{"formula": "gallium(001) (Cmce) deposited on AlGaN2(100) (Pmc21) [wurtzite (11-20)]", "xc": "r²SCAN+rVV10", "remark": "this method failed a lab check: work of separation", "ideal work of separation (W_sep) [J/m²]": 1.53}
{"formula": "SrTl(111) (Pm-3m) deposited on copper(111) (Fm-3m), coincidence cell 3", "xc": "r²SCAN+rVV10", "ideal work of separation (W_sep) [J/m²]": 1.97, "shortest interatomic distance across the interface [angstrom]": 2.60, "contact potential difference Φ(SrTl) − Φ(Cu) [eV]": -1.47}
{"formula": "gallium fluoride (01-12) (R-3c)/hafnium oxide (001) (Pbca), coincidence cell 3", "xc": "r²SCAN+rVV10 with HSE06 band edges", "valence band lineup (GaF3 measured from HfO2) [eV]": -2.50, "conduction band lineup (GaF3 measured from HfO2) [eV]": -0.744}
{"formula": "strontium tungsten nitride SrWN3", "sg": "P1", "xc": "DFT (r2SCAN)", "magnetic moment [μB/atom]": 0.0}
{"formula": "copper aluminum disulfide (110) (I-42d) deposited on CaGa2As2(10-14) (R-3m)", "xc": "r²SCAN+rVV10", "ideal work of separation (W_sep) [J/m²]": 0.566, "shortest interatomic distance across the interface [angstrom]": 2.32, "interface dipole potential [eV]": 1.31}
{"formula": "MnGa(110) (P4/mmm)/aluminum phosphide (110) (F-43m) Schottky contact, coincidence cell 2", "xc": "r²SCAN+rVV10 with HSE06 band edges", "remark": "this method failed a lab check: a barrier's change between two metals on one substrate", "Ec − EF at the interface [eV]": 0.668, "EF − Ev at the interface [eV]": 1.60}
{"formula": "EuTi2Sb2O", "sg": "P4/mmm", "xc": "DFT (r2SCAN)", "mass per unit volume [g/cm^3]": 6.51, "energy relative to competing phases [meV/atom]": 12, "energy of cohesion [eV atom⁻¹]": 4.75, "density of states at the Fermi level [per eV per atom]": 0.52}
{"formula": "P21/m Ta2Se3(10-1) on C2/m Zn2V2O7(110)", "xc": "r²SCAN+rVV10 with HSE06 band edges", "remark": "this method failed a lab check: a barrier's change between two metals on one substrate", "Ec − EF at the interface [eV]": 0.326, "EF − Ev at the interface [eV]": 3.13}
{"formula": "vertical CdPSe3/indium monoselenide heterostructure of monolayers", "xc": "r²SCAN+rVV10 with HSE06 band edges", "conduction band lineup (CdPSe3 measured from InSe) [eV]": 0.198}
{"formula": "Hf5BN4", "sg": "I4/m", "xc": "DFT (r2SCAN)", "magnetic moment [μB/atom]": 0.0}
{"formula": "Si0.34375Ge0.65625/Si on Si(001)", "xc": "HSE06 with spin–orbit coupling", "conduction band lineup (Si measured from Si0.34375Ge0.65625) [eV]": -0.234, "valence band lineup (Si0.34375Ge0.65625 measured from Si) [eV]": 0.688, "computed band gap Eg of Si0.34375Ge0.65625 [eV]": 0.668, "computed band gap Eg of Si [eV]": 1.12}
{"formula": "NaRhO2(10-14) (R-3m) deposited on sodium chloride (100) (Fm-3m)", "xc": "r²SCAN+rVV10", "ideal work of separation (W_sep) [J/m²]": 0.451, "shortest interatomic distance across the interface [angstrom]": 2.43, "interface dipole potential [eV]": 0.454}